| compound | symmetry | functional | result |
|---|---|---|---|
| Mo-Ag-Zn compound MoAgZn2 | P4/mmm, #123 | HSE06 | density of states within about 0.2 eV of the Fermi level 0.253 states/eV per atom; mean Fermi velocity 8.739 10⁵ m/s |
| Pb-Sn compound Pb5Sn3 | R3m, #160 | r2SCAN+rVV10 | density of states within about 0.2 eV of the Fermi level 0.176 states/eV per atom |
| As1 In5 N2 P2 | R3m, #160 | TASK | density of states within about 0.2 eV of the Fermi level 0.061 states/eV per atom |
| Mn-Cu-Ga compound MnCuGa | P63/mmc, #194 | mBEEF | density of states within about 0.2 eV of the Fermi level 0.485 states/eV per atom; spin polarisation near the Fermi level -54.66 %; largest spin moment on one atom 3.736 μB |